[PBEsol] MgCdZn2Te4 in Amm2: ΔH_f = -0.44 eV/atom
[MACE-MPA-0 (machine-learned potential)] chalcopyrite AuInTe2: ΔH_f = -0.27 eV/atom
[LDA] tetragonal AlB2N2P in #119 (remark: doubtful: it includes the strain energy of another functional's geometry): ΔH_f = -0.79 eV/atom
[LDA] PdSnBi2 in Cmmm: ΔH_f = -0.01 eV/atom
[r²SCAN] orthorhombic TiWCN in #31: ΔH_f = -0.73 eV/atom
[r²SCAN+rVV10] orthorhombic W2IrPt in #47: ΔH_f = -0.25 eV/atom
[r²SCAN+rVV10] monoclinic BaPbZnO2Br2 in #8: ΔH_f = -1.97 eV/atom
[HSE06] tetragonal Ca6AgAuIn4 in #139: ΔH_f = -0.49 eV/atom
[r²SCAN] MgLu2CoO6 in R-3: ΔH_f = -2.80 eV/atom
[TPSS] cubic Sc2RuNi in #225: ΔH_f = -0.54 eV/atom
[PBEsol+D3] tetragonal ordered HgGe0.5Si0.5As2 in #82: ΔH_f = 0.01 eV/atom
[PET-OMAD-S (machine-learned potential)] trigonal RuCuAl4 in #156: ΔH_f = 0.00 eV/atom